Simulation summary

Formula	Space group	System	Functional	Average DOS within approximately ±0.4 eV of the Fermi level [states/eV per atom]
Ag2Cu	P-3m1	neutral Cu vacancy (12-fold site), 36-atom cell	r2SCAN+SOC	0.272
Ba2AgAu4Sb3	C222	Mg substituting for Au (site 3 of 3), 1 in 12	HSE06	0.250